Computed values

1. Rb2OHCl (P21/m, No. 11): HSE06 hybrid DFT theoretical energy gap 5.3 eV
2. Tl3BiCl6 (P42/m): r²SCAN+rVV10 atomic volume 29 Å³ per atom
3. Bi4Ge3Te9 (R-3m): r²SCAN+rVV10 atomic volume 32 Å³ per atom
4. Pb4MgTiNb2O12 (Pmm2): r2SCAN meta-GGA theoretical density 8.03 g/cm3, formation energy with respect to competing phases 19 meV/atom, cohesive energy 5.59 eV/atom